Calculated properties

Formula & Space group & Case & Functional & Remark & Result \\
\hline
single Pd adatom at a type-A step edge (square microfacet) of Ag(111) & - & - & transition-state theory on r2SCAN+rVV10 & this method missed its lab check on barriers; only a scale, as the barrier is under 3 kT & rate constant k(25 °C) per path for terrace hops 1.4e+11 s⁻¹; rate constant k(100 °C) per path for terrace hops 2.4e+11 s⁻¹; rate constant k(250 °C) per path for terrace hops 4.3e+11 s⁻¹; rate constant k(400 °C) per path for terrace hops 6.1e+11 s⁻¹ \\
Si dangling bond (backed by two Si and one O) with Al in place of the Si near the interface of HfO2/SiO2 on Si(001) & - & d = 0.5 Å into Si, interface 4: lower Si(001)/SiO$_{2}$ & TASK & one site in one model; one charge is only metastable; the same calculation in HSE06 missed its lab check & defect level (0/-1) above E$_{V}$ of silicon 1.25 eV \\
[MoO(NO$_{3}$)(OH)$_{2}$(H$_{2}$O)$_{2}$] in aqueous solution & - & distorted octahedral, doublet, ligand bound by 1 O; ligand, in any protonation state: nitrate & ωB97M-V/SMD//B3LYP-D4 with no outer waters & - & IAO partial charge of Mo 1.80 e; partial charge of the coordinated NO$_{3}$ group in the intrinsic atomic orbital basis -0.73 e; mean IAO fragment charge per hydroxido ligand -0.42 e; IAO group charge averaged over the water ligands 0.16 e; q$_{IAO}$(O$_{oxo}$) -0.54 e; max q$_{IAO}$(H) 0.446 e \\
CdSe & P6$_{3}$mc, #186 & wurtzite, (10$\bar{1}$0)[$\bar{1}$2$\bar{1}$0] shear, all other stress components relaxed & r²SCAN & - & minimum eigenvalue of the acoustic tensor at 24.5% shear strain 3.1 GPa \\
cyclo[C(CH$_{3}$)CH(Si)CHCHCH]/ScSi(010), Sc/Si termination, axes c < a < b & - & - & rev-vdW-DF2 & some starts fell apart, so it may be short-lived & nearest surface Sc distance from adsorbate C 2.79 Å; shortest Si(adsorbate)–Si(surface) bond length 2.34 Å; nearest surface Sc distance from adsorbate Si 2.72 Å; longest C-C bond length in the adsorbate 1.50 Å; intramolecular C–Si bond length of the adsorbed species 2.02 Å \\
aqueous Zn-S scission with HBr as the etching species (Zn(OH)(H$_{2}$O)$_{2}$-SH cluster for ZnS) & - & extra explicit H2O: 3, etchant: 1 mol/L, preassociated, pathway: direct, no adduct & ωB97M-V/SMD//B3LYP-D4 & this method missed its lab check; the change with temperature is unreliable; the metal has fewer neighbors than in many solids, so may react far more easily than its film; the metal may hold too few waters; ωB97M-V's barriers on metals are below measured ones & Gibbs free energy of activation ΔG‡ at 80 °C for the greatest climb from the reactants or any previously reached minimum (whether or not on the path) 58.3 kJ mol⁻¹; log10(k$_{Eyring}$/s⁻¹) per bond at 80 °C with 1 mol/L pre-associated etchant 4.2 \\
CoSi$_{2}$ & Fm$\bar{3}$m, #225 & vacancy-assisted gallium migration, Si-site substitutional–vacancy pair, vacancy also on the Si site & RPBE on r2SCAN geometries & the same calculation in r2SCAN missed its lab check; a structure wasn't relaxed in its final electronic state; a saddle isn't fully relaxed; an upper bound & E$_{a}$ for diffusion at constant c$_{v}$ 1.40 eV \\
zircon (ZrSiO$_{4}$) & - & silicon vacancy (VSi), net spin moment: 0 μB for charge -2, 1 μB for charge -3, metastable defect configuration for charge -2 & DD-r2SCAN & one charge is never the lowest (negative U); a lower electronic state was found; one vibration describes it poorly; such barriers missed their lab check, and real ones can be far lower & classical hole capture barrier at charge -3 from the configuration coordinate diagram 0.01 eV; Marcus barrier height for hole trapping at the defect with charge -3 0.11 eV \\
sapphire (Al$_{2}$O$_{3}$) & - & nickel interstitial (Ni$_\text{i}$), μ$_{tot}$(q = 0) = 0 μB, μ$_{tot}$(q = -1) = 1 μB & DD-r2SCAN + one-dimensional multiphonon theory with HSE06 coupling & one charge is never the lowest (negative U); from an extrapolated curve; such values missed their lab check badly, and real capture can be far faster & direct nonradiative multiphonon electron capture cross section at room temperature, initial charge state 0 6.8e-15 cm² \\
clean (10$\bar{1}$0) surface of GaN & - & Si atom (in H2ISi; bonded to 2 H and I, and to N of the surface) of reacted SiH2I2 (split into H2ISi (on Ga and N) and I (on Ga)), adsorbate coverage of 1.01 per nm² & r2SCAN on r2SCAN+rVV10 geometries & other products may be lower & net Bader charge of the silicon atom in the ground state 2.56 e; q$_{Bader}$(Si) with the core hole (hole charge included) 1.72 e; Bader electrons gained by the adsorbate upon core-hole creation (overestimates the charge transfer) 0.44 \\
elementary step SiHCl$_{3}$* → SiHCl$_{2}$* + Cl* on the Si termination of tetragonal MoSi$_{2}$(112) at 19.4 nm⁻² Mo precoverage & - & slab area 1.24 × 10⁻¹⁴ cm² per cell & RPBE//rev-vdW-DF2 & no saddle was found on the path; further bonds break past the saddle & apparent activation energy along the proposed path, relative to the reactant in the gas phase 0.30 eV \\
non-crystalline In–Ga–Zn oxide with [In]:[Ga]:[Zn] = 5:1:6 & - & O atom (bonded to 2 In and 1 Ga; 3.50 Å from the defect) at interstitial H (charge +1; as a hydroxyl; nearest metals Ga at 2.6 Å, In at 2.7 Å, In at 2.8 Å, In at 2.9 Å and Zn at 3.3 Å) & HSE06 on r2SCAN geometries & such values missed their lab check; a learned potential made the glass & C_Q(¹⁷O) 4.16 MHz \\
wurtzite ZnO & P63mc & P on O's site, net spin 0 μB at charge +3 and 1 μB at charge +2, in a metastable form at charge +3 & HISS & the same atoms are lower as another defect; it has rearranged away from the named sites; one charge is never the lowest (negative U); this method missed its lab check & ε(2+/3+) − E$_{v}$ 2.48 eV; E$_{c}$ − ε(2+/3+) 0.98 eV \\
the reaction IrH(PF3)4* → Ir(PF3)4* + H* on Ir(111) precovered with 5.0 O per nm² & - & 1.61 nm² cell & optB88-vdW//rev-vdW-DF2 & the same calculation in rev-vdW-DF2 missed its lab check on clean surfaces' barriers; any barrier to entering the layer is left out; the saddle is mainly another motion than the bond's breaking & E$_{TS}$ relative to the gas-phase reactant -0.41 eV \\
w-AlN & - & calcium substituting for aluminum adjacent to calcium substituting for aluminum (CaAl–CaAl), spin-1/2 center with charge -1, near-Cs symmetry & DD-PBE0 on HSE06 geometries & - & total aluminum spin population 0.00 electrons; total calcium spin population 0.05 electrons; total nitrogen spin population 0.95 electrons \\
rock salt-type GaN:Li,P (12.5% Li, 12.5% P, relative to all cations) & - & zero stress, one Ga$_{36}$Li$_{6}$P$_{6}$N$_{48}$ special quasirandom structure (SQS) & GGA-PBEsol & the same calculation in r2SCAN+rVV10 missed its lab check & energy relative to the wurtzite phase 544.4 meV per formula unit \\